Computed values

According to r²SCAN, an O atom (bonded to 1 In, 1 Ga and 2 Zn at 1.86 to 2.39 Å) in amorphous In-Ga-Zn oxide (In:Ga:Zn = 1:1:2) (defect-free, quenched sample 7) (remark: such values missed their lab check; a learned potential made the glass) has a quadrupole coupling C_Q of ¹⁷O of 2.70 MHz and a field-gradient asymmetry η of 0.40. At the HSE06 on r2SCAN geometries level, an O atom (bonded to 2 In, 1 Ga and 1 Zn; 3.04 Å from the defect) at an O vacancy holding two H (charge 0; as one H on metal and a hydroxyl; the missing O was bonded to 2 In and 1 Ga; nearest metals Ga at 1.9 Å, In at 2.3 Å, In at 2.5 Å, Zn at 3.2 Å and Zn at 3.8 Å) in amorphous In-Ga-Zn-O (In:Ga:Zn = 5:1:6) (remark: such values missed their lab check; a learned potential made the glass; it may ionize in a larger cell) shows a quadrupole coupling C_Q of ¹⁷O of 2.76 MHz. According to r²SCAN, an O atom (of a hydroxyl; neighbours In at 2.23 Å (which has 6 O), In at 2.27 Å (6 O), In at 2.27 Å (6 O); H at 0.972 Å; 0.97 Å from the defect) at interstitial H (charge -1; as a hydroxyl; nearest metals In at 2.6 Å, In at 2.6 Å, Ga at 2.7 Å, In at 2.7 Å and Ga at 3.0 Å) in amorphous In-Ga-Zn oxide (In:Ga:Zn = 3:2:1) (remark: such values missed their lab check; a learned potential made the glass; it may ionize in a larger cell; metals trap two of the electrons, and in HSE06 such forms are almost never as stable as charge +1) has a quadrupole coupling C_Q of ¹⁷O of -5.16 MHz and a field-gradient asymmetry η of 0.28. According to LAK on r2SCAN geometries, an O atom (bonded to 3 In and 1 Ga; 3.48 Å from the defect) at an O vacancy (charge 0; the missing O was bonded to 3 In; nearest metals In at 1.6 Å, In at 1.8 Å, In at 2.3 Å, Ga at 3.6 Å and In at 3.8 Å) in amorphous In-Ga oxide (In:Ga = 3:1) (remark: such values missed their lab check; a learned potential made the glass) has a quadrupole coupling C_Q of ¹⁷O of 2.63 MHz. According to HSE06 on r2SCAN geometries, an O atom (bonded to 3 In; 3.08 Å from the defect) at interstitial H (charge -1; as a hydroxyl; nearest metals Ga at 2.5 Å, In at 2.6 Å, In at 2.6 Å, Ga at 2.6 Å and In at 3.1 Å) in amorphous In-Ga-Zn-O (In:Ga:Zn = 3:1:1) (remark: such values missed their lab check; a learned potential made the glass; metals trap two of the electrons, and in HSE06 such forms are almost never as stable as charge +1) has a quadrupole coupling C_Q of ¹⁷O of 4.75 MHz. At the r²SCAN level, an O atom (bonded to 2 In and 1 Zn at 1.94 to 2.08 Å) in amorphous ternary oxide containing indium and zinc in a mole ratio of 2 to 1 (pristine, quenched model 6) (remark: such values missed their lab check; a learned potential made the glass) shows a quadrupole coupling C_Q of ¹⁷O of 4.89 MHz and a field-gradient asymmetry η of 0.58. At the HSE06 on r2SCAN geometries level, an O atom (bonded to 4 In; to 3 In without the defect; 3.42 Å from the defect) at an O vacancy (charge +2; the missing O was bonded to 3 In; nearest metals In at 2.1 Å, In at 2.2 Å, In at 2.4 Å, In at 2.8 Å and In at 3.3 Å) in glassy In₂O₃ (remark: such values missed their lab check; a learned potential made the glass) shows a quadrupole coupling C_Q of ¹⁷O of 3.34 MHz. According to r²SCAN, an O atom (bonded to 2 In and 1 Ga; 3.47 Å from the defect) at interstitial H (charge +1; as a hydroxyl; nearest metals Ga at 2.6 Å, Zn at 2.6 Å, In at 2.7 Å, In at 2.7 Å and In at 2.7 Å) in amorphous In-Ga-Zn oxide (In:Ga:Zn = 2:3:1) (remark: such values missed their lab check; a learned potential made the glass; the structure isn't a minimum in HSE06; includes a lasting rearrangement of the glass) has a quadrupole coupling C_Q of ¹⁷O of 4.40 MHz and a field-gradient asymmetry η of 0.37. At the HSE06 on r2SCAN geometries level, an O atom (bonded to 3 Ga; 3.90 Å from the defect) at an O vacancy (charge +2; the missing O was bonded to 3 Ga; nearest metals Ga at 2.7 Å, Ga at 2.7 Å, Ga at 3.3 Å, Zn at 3.3 Å and Ga at 3.3 Å) in amorphous ternary oxide containing gallium and zinc in a mole ratio of 2 to 1 (remark: such values missed their lab check; a learned potential made the glass) shows a quadrupole coupling C_Q of ¹⁷O of 5.97 MHz. At the HSE06 on r2SCAN geometries level, an O atom (bonded to 2 Ga and 1 Zn; 3.55 Å from the defect) at an O vacancy holding one H (charge -1; as H on metal; the missing O was bonded to 1 In, 1 Ga and 2 Zn; nearest metals Zn at 1.5 Å, Ga at 1.7 Å, Zn at 2.0 Å, In at 2.6 Å and Ga at 3.5 Å) in amorphous In-Ga-Zn-O (In:Ga:Zn = 1:3:6) (remark: such values missed their lab check; a learned potential made the glass; metals trap two of the electrons, and in HSE06 such forms are almost never as stable as charge +1) shows a quadrupole coupling C_Q of ¹⁷O of 5.13 MHz. At the HSE06 on r2SCAN geometries level, an O atom (bonded to 4 In; 3.00 Å from the defect) at interstitial H (charge -1; as H on metal; nearest metals In at 1.9 Å, In at 1.9 Å, In at 3.1 Å, In at 3.3 Å and Zn at 3.4 Å) in amorphous ternary oxide containing indium and zinc in a mole ratio of 5 to 1 (remark: such values missed their lab check; a learned potential made the glass; usually not the lowest form at this charge) shows a quadrupole coupling C_Q of ¹⁷O of 1.86 MHz. According to LAK on r2SCAN geometries, an O atom (bonded to 1 Ga and 3 Zn; 3.46 Å from the defect) (the lower in coupling of 2 such) at an O vacancy holding two H (charge +2; as one H on metal and a hydroxyl; the missing O was bonded to 2 Ga and 1 Zn; nearest metals Ga at 1.9 Å, Ga at 1.9 Å, Ga at 2.9 Å, Zn at 3.0 Å and Zn at 3.3 Å) in amorphous Ga-Zn oxide (Ga:Zn = 1:2) (remark: such values missed their lab check; a learned potential made the glass) has a quadrupole coupling C_Q of ¹⁷O of -3.08 MHz. At the LAK on r2SCAN geometries level, an O atom (bonded to 1 In and 2 Zn; 3.00 Å from the defect) at an O vacancy (charge 0; the missing O was bonded to 2 In, 1 Ga and 1 Zn; nearest metals In at 1.7 Å, Zn at 1.9 Å, Ga at 2.1 Å, In at 2.7 Å and Zn at 3.7 Å) in amorphous In-Ga-Zn oxide (In:Ga:Zn = 2:1:3) (remark: such values missed their lab check; a learned potential made the glass) shows a quadrupole coupling C_Q of ¹⁷O of 4.02 MHz. At the r²SCAN level, an O atom (bonded to 3 Ga at 1.83 to 1.96 Å) in amorphous In-Ga-Zn oxide (In:Ga:Zn = 1:4:1) (defect-free, quenched sample 4) (remark: such values missed their lab check; a learned potential made the glass) shows a quadrupole coupling C_Q of ¹⁷O of 6.46 MHz and a field-gradient asymmetry η of 0.26. According to r²SCAN, an O atom (of a hydroxyl; neighbours In at 2.16 Å (which has 6 O), In at 2.22 Å (5 O), In at 2.46 Å (6 O); H at 0.970 Å; 0.97 Å from the defect) at interstitial H (charge +1; as a hydroxyl; nearest metals In at 2.5 Å, In at 2.6 Å, In at 2.6 Å, In at 2.8 Å and In at 3.1 Å) in amorphous In-Ga-Zn-O (In:Ga:Zn = 10:1:1) (remark: such values missed their lab check; a learned potential made the glass; includes a lasting rearrangement of the glass) has a quadrupole coupling C_Q of ¹⁷O of -5.73 MHz and a field-gradient asymmetry η of 0.28. At the r²SCAN level, an O atom (bonded to 1 In and 2 Ga; 3.56 Å from the defect) at interstitial H (charge -1; as H on metal; nearest metals Ga at 1.7 Å, In at 1.8 Å, Zn at 3.0 Å, In at 3.0 Å and Zn at 3.1 Å) in amorphous In-Ga-Zn-O (In:Ga:Zn = 2:1:2) (remark: such values missed their lab check; a learned potential made the glass; usually not the lowest form at this charge; includes a lasting rearrangement of the glass) shows a quadrupole coupling C_Q of ¹⁷O of 5.48 MHz and a field-gradient asymmetry η of 0.17. At the LAK on r2SCAN geometries level, an O atom (bonded to 3 In and 1 Ga; 3.84 Å from the defect) at interstitial H (charge -1; as a hydroxyl; nearest metals In at 2.6 Å, In at 2.7 Å, In at 2.7 Å, In at 2.7 Å and In at 2.7 Å) in amorphous In-Ga-Zn-O (In:Ga:Zn = 4:1:1) (remark: such values missed their lab check; a learned potential made the glass; the structure isn't a minimum in HSE06; it may ionize in a larger cell; metals trap two of the electrons, and in HSE06 such forms are almost never as stable as charge +1) shows a quadrupole coupling C_Q of ¹⁷O of 3.20 MHz. At the LAK on r2SCAN geometries level, an O atom (bonded to 3 Ga and 1 Zn; to 3 Ga without the defect; 3.56 Å from the defect) at an O vacancy holding two H (charge +2; as one H on metal and a hydroxyl; the missing O was bonded to 3 Ga; nearest metals Ga at 1.8 Å, Ga at 1.8 Å, Ga at 2.5 Å, Ga at 3.3 Å and Ga at 3.4 Å) in amorphous ternary oxide containing gallium and zinc in a mole ratio of 5 to 1 (remark: such values missed their lab check; a learned potential made the glass) shows a quadrupole coupling C_Q of ¹⁷O of 2.73 MHz. At the LAK on r2SCAN geometries level, an O atom (bonded to 2 In and 2 Zn; 3.47 Å from the defect) at an O vacancy holding one H (charge +1; as H on metal; the missing O was bonded to 1 In and 3 Zn; nearest metals Zn at 1.9 Å, Zn at 1.9 Å, In at 2.4 Å, Zn at 2.8 Å and In at 3.0 Å) in amorphous ternary oxide containing indium and zinc in a mole ratio of 1 to 2 (remark: such values missed their lab check; a learned potential made the glass; includes a lasting rearrangement of the glass) shows a quadrupole coupling C_Q of ¹⁷O of 2.02 MHz. At the r²SCAN level, an O atom (bonded to 1 In and 3 Zn; 2.76 Å from the defect) at an O vacancy (charge 0; the missing O was bonded to 1 In and 3 Zn; nearest metals Zn at 1.5 Å, Zn at 1.6 Å, Zn at 1.6 Å, In at 2.4 Å and Zn at 3.6 Å) in amorphous In-Ga-Zn-O (In:Ga:Zn = 1:1:4) (remark: such values missed their lab check; a learned potential made the glass) shows a quadrupole coupling C_Q of ¹⁷O of 4.09 MHz and a field-gradient asymmetry η of 0.44. According to LAK on r2SCAN geometries, an O atom (bonded to 4 In; 2.75 Å from the defect) at an O vacancy holding one H (charge +1; as H on metal; the missing O was bonded to 4 In; nearest metals In at 2.0 Å, In at 2.0 Å, In at 2.3 Å, In at 3.6 Å and In at 3.6 Å) in amorphous In-Ga-Zn-O (In:Ga:Zn = 5:1:3) (remark: such values missed their lab check; a learned potential made the glass) has a quadrupole coupling C_Q of ¹⁷O of 2.01 MHz. At the r²SCAN level, an O atom (bonded to 1 In and 2 Ga; 3.44 Å from the defect) at interstitial H (charge -1; as H on metal; nearest metals Ga at 1.7 Å, In at 1.9 Å, In at 2.4 Å, Ga at 2.9 Å and Ga at 3.4 Å) in amorphous ternary oxide containing indium and gallium in a mole ratio of 1 to 2 (remark: such values missed their lab check; a learned potential made the glass; usually not the lowest form at this charge) shows a quadrupole coupling C_Q of ¹⁷O of 4.95 MHz and a field-gradient asymmetry η of 0.49. At the r²SCAN level, an O atom (bonded to 3 In and 1 Zn; 3.50 Å from the defect) at an O vacancy holding one H (charge -1; as H on metal; the missing O was bonded to 3 In and 1 Zn; nearest metals In at 2.0 Å, In at 2.0 Å, Zn at 2.3 Å, In at 2.7 Å and Zn at 3.2 Å) in amorphous In-Ga-Zn-O (In:Ga:Zn = 4:2:3) (remark: such values missed their lab check; a learned potential made the glass; it may ionize in a larger cell; metals trap two of the electrons, and in HSE06 such forms are almost never as stable as charge +1) shows a quadrupole coupling C_Q of ¹⁷O of 2.33 MHz and a field-gradient asymmetry η of 0.77. According to r²SCAN, an O atom (bonded to 2 In and 1 Ga at 1.86 to 2.15 Å) in amorphous ternary oxide containing indium and gallium in a mole ratio of 2 to 1 (pristine, quenched model 5) (remark: such values missed their lab check; a learned potential made the glass) has a quadrupole coupling C_Q of ¹⁷O of 5.35 MHz and a field-gradient asymmetry η of 0.11. At the HSE06 on r2SCAN geometries level, an O atom (bonded to 1 In and 3 Zn at 1.93 to 2.25 Å) in amorphous ternary oxide containing indium and zinc in a mole ratio of 1 to 3 (pristine, quenched model 7) (remark: such values missed their lab check; a learned potential made the glass) shows a quadrupole coupling C_Q of ¹⁷O of -0.77 MHz. According to r²SCAN, an O atom (bonded to 1 Ga and 3 Zn; 3.98 Å from the defect) at an O vacancy (charge 0; the missing O was bonded to 1 Ga and 2 Zn; nearest metals Ga at 1.5 Å, Zn at 1.8 Å, Zn at 2.1 Å, Ga at 2.8 Å and Ga at 3.3 Å) in amorphous ternary oxide containing gallium and zinc in a mole ratio of 1 to 1 (remark: such values missed their lab check; a learned potential made the glass) has a quadrupole coupling C_Q of ¹⁷O of 2.29 MHz and a field-gradient asymmetry η of 0.60. At the HSE06 on r2SCAN geometries level, an O atom (bonded to 4 In; 3.55 Å from the defect) at interstitial H (charge +1; as a hydroxyl; nearest metals Ga at 2.3 Å, Zn at 2.3 Å, Zn at 2.7 Å, Ga at 2.8 Å and In at 3.0 Å) in amorphous InGaZnO₄ with a low mass density of 5.53 g cm⁻³ (remark: such values missed their lab check; a learned potential made the glass; the sign means little, as η is near 1) shows a quadrupole coupling C_Q of ¹⁷O of -2.07 MHz. At the HSE06 on r2SCAN geometries level, an O atom (bonded to 1 Ga and 3 Zn; 3.61 Å from the defect) at an O vacancy holding two H (charge +2; as one H on metal and a hydroxyl; the missing O was bonded to 1 Ga and 3 Zn; nearest metals Ga at 1.7 Å, Zn at 2.1 Å, Zn at 2.1 Å, Zn at 2.3 Å and Zn at 3.4 Å) in amorphous ternary oxide containing gallium and zinc in a mole ratio of 1 to 5 (remark: such values missed their lab check; a learned potential made the glass) shows a quadrupole coupling C_Q of ¹⁷O of 1.73 MHz. At the r²SCAN level, an O atom (bonded to 4 Ga; 3.71 Å from the defect) at an O vacancy holding two H (charge 0; as two H on metals; the missing O was bonded to 3 Ga; nearest metals Ga at 2.0 Å, Ga at 2.1 Å, Ga at 2.5 Å, Ga at 3.4 Å and In at 3.5 Å) in amorphous ternary oxide containing indium and gallium in a mole ratio of 1 to 5 (remark: such values missed their lab check; a learned potential made the glass) shows a quadrupole coupling C_Q of ¹⁷O of 3.05 MHz and a field-gradient asymmetry η of 0.35. According to HSE06 on r2SCAN geometries, an O atom (bonded to 3 In; 2.45 Å from the defect) at an O vacancy holding one H (charge +1; as H on metal; the missing O was bonded to 3 In and 1 Ga; nearest metals Ga at 1.9 Å, In at 2.2 Å, In at 2.3 Å, In at 2.7 Å and Zn at 3.0 Å) in amorphous In-Ga-Zn oxide (In:Ga:Zn = 3:1:2) (remark: such values missed their lab check; a learned potential made the glass) has a quadrupole coupling C_Q of ¹⁷O of 5.04 MHz. According to r²SCAN, an O atom (bonded to 2 In and 1 Zn; 2.57 Å from the defect) at interstitial H (charge -1; as a hydroxyl; nearest metals Zn at 2.3 Å, Ga at 2.6 Å, In at 2.7 Å, In at 2.7 Å and In at 2.8 Å) in amorphous In-Ga-Zn-O (In:Ga:Zn = 1:2:1) (remark: such values missed their lab check; a learned potential made the glass; metals trap two of the electrons, and in HSE06 such forms are almost never as stable as charge +1; includes a lasting rearrangement of the glass) has a quadrupole coupling C_Q of ¹⁷O of 5.09 MHz and a field-gradient asymmetry η of 0.43. At the r²SCAN level, an O atom (bonded to 2 In and 1 Ga; 2.49 Å from the defect) at an O vacancy with one H 3.0 Å away (charge +1; as H on metal; the missing O was bonded to 2 In and 2 Ga; the metals nearest to the vacant site are In at 2.2 Å, Ga at 2.4 Å, Ga at 2.4 Å, In at 2.8 Å and Ga at 3.4 Å) in amorphous In-Ga oxide (In:Ga = 1:1) (remark: such values missed their lab check; a learned potential made the glass) shows a quadrupole coupling C_Q of ¹⁷O of 5.33 MHz and a field-gradient asymmetry η of 0.49.